Computed values

Crystal	Space group	System	Functional	Result
monoclinic ordered In0.5Ga0.5AlO3	Cm	shear strain of +1.5% between the [001] and [010] directions	MACE-MPA-0 (machine-learned potential)	energy relative to the unstrained structure 0.162 meV per atom; σ_shear 0.310 GPa
monoclinic Pb2MoO5	C2/m	uniaxial strain ε = +2% along [100]	optB88-vdW	energy relative to the unstrained structure 0.788 meV per atom; axial stress under uniaxial loading (tensile positive) 0.941 GPa
anatase TiO2	I4_1/amd	uniaxial strain ε = -1% along [001]	rigid-ion Morse (force field)	energy relative to the unstrained structure 0.488 meV per atom; axial stress under uniaxial loading (tensile positive) -1.380 GPa
monoclinic HfTi2	C2/m	uniaxial strain ε = +1.2% along [001]	PET-OMat-S (machine-learned potential)	energy relative to the unstrained structure 0.985 meV per atom; axial stress under uniaxial loading (tensile positive) 1.335 GPa
In5GaN6	P3m1	+1% uniaxial strain along [0001]	PET-MAD-S 1.6 (machine-learned potential)	energy relative to the unstrained structure 0.945 meV per atom; axial stress under uniaxial loading (tensile positive) 2.029 GPa
rhombohedral ordered In0.75Ga0.25P0.75As0.25	R3m	-1% equibiaxial strain in (0001)	GFN1-xTB (tight binding)	energy relative to the unstrained structure 1.870 meV per atom; average of the two in-plane principal stresses (tension taken as positive) -1.174 GPa
tetragonal ordered Ba0.5Ca0.5TiO3	P4/mmm	+2.4% equibiaxial strain in (110)	rigid-ion Morse (force field)	energy relative to the unstrained structure 14.46 meV per atom; average of the two in-plane principal stresses (tension taken as positive) 7.686 GPa
rhombohedral Li2ZrTeO6	R3	+0.8% equibiaxial strain in (0001)	DFT (PBE)	energy relative to the unstrained structure 0.762 meV per atom; average of the two in-plane principal stresses (tension taken as positive) 1.695 GPa